Simulation summary

[r2SCAN] SnGeSi4 (Cm): unit cell dimension a = 13.25 angstrom, b lattice parameter = 3.997 angstrom, unit-cell edge length c = 5.674 angstrom, ρ = 3.712 g/cc, nearest-neighbor distance averaged over all atoms = 2.396 angstrom, cell angle beta (conventional cell) = 115.2 degrees
[r2SCAN] IrAlO4 (Cmmm): unit cell dimension a = 6.223 angstrom, b lattice parameter = 6.293 angstrom, unit-cell edge length c = 3.011 angstrom, ρ = 7.976 g/cc, nearest-neighbor distance averaged over all atoms = 1.910 angstrom
[r2SCAN+D3(BJ)] SbSI (C2/m): unit cell dimension a = 12.70 angstrom, b lattice parameter = 4.073 angstrom, unit-cell edge length c = 8.911 angstrom, ρ = 5.084 g/cc, nearest-neighbor distance averaged over all atoms = 2.688 angstrom, cell angle beta (conventional cell) = 127.3 degrees [observed: SbSI (Pnma): density = 5.33 g/cm³ (308 K, X-ray)]
[r2SCAN] WMo2 (Cmcm): unit cell dimension a = 4.467 angstrom, b lattice parameter = 13.39 angstrom, unit-cell edge length c = 3.154 angstrom, ρ = 13.22 g/cc, nearest-neighbor distance averaged over all atoms = 2.732 angstrom
[r2SCAN] Sc4MoAl3 (I4/mmm): unit cell dimension a = 4.769 angstrom, unit-cell edge length c = 13.43 angstrom, ρ = 3.880 g/cc, nearest-neighbor distance averaged over all atoms = 2.886 angstrom
[r2SCAN+D3(BJ)] TiSnPtS6 (R3), +2.4% biaxial strain in the (0001) plane: unit cell dimension a = 6.271 angstrom, unit-cell edge length c = 16.83 angstrom, ρ = 4.814 g/cc, nearest-neighbor distance averaged over all atoms = 2.421 angstrom, minimum first-shell distance around S = 2.398 angstrom, relative change in the (0001) interplanar spacing = -2.560 %
[r2SCAN] Sr5CaO6 (C2/m): unit cell dimension a = 6.251 angstrom, b lattice parameter = 10.83 angstrom, unit-cell edge length c = 6.246 angstrom, ρ = 4.785 g/cc, nearest-neighbor distance averaged over all atoms = 2.510 angstrom, cell angle beta (conventional cell) = 109.5 degrees
[r2SCAN] Ta2W5 (R-3m): unit cell dimension a = 4.519 angstrom, unit-cell edge length c = 19.46 angstrom, ρ = 18.54 g/cc, nearest-neighbor distance averaged over all atoms = 2.735 angstrom